Compound & Space group & Case & Method & Defect formation enthalpy ΔH$_f$ [eV] \\
\hline
Cd5 S4 Se3 Zn2 & R3m, #160 & neutral cadmium monovacancy (V$_{\mathrm{Cd}}$) (site 5 of 5), 42-atom cell, μ$_i$ = μ$_i$(pure element) & r²SCAN+D4 & 3.3 \\